Calculated properties

Compound & Space group & Case & Functional & Result \\
\hline
ordered AlP0.75As0.25 & Amm2 & neutral Cu interstitial defect (Cu_i), 32-atom host supercell & r²SCAN & maximum host-atom displacement Δr_max 0.060 Å \\
YScB4 & Pmmm & - & PBEsol & density of states N(E) averaged over approximately EF ± 0.4 eV 0.318 states/eV per atom; mixing energy relative to YB2 and ScB2 in the P6/mmm structure 28.85 meV per atom \\